1. GeP (space group R3m), calculated at 300 K: r2SCAN+rVV10 third- to second-order force ratio F3/F2 in percent at classical thermal displacements 15, Γ_4ph as a percentage of Γ_total for heat-carrying phonons 8, percentage contribution of tunneling to thermal conductivity 0.00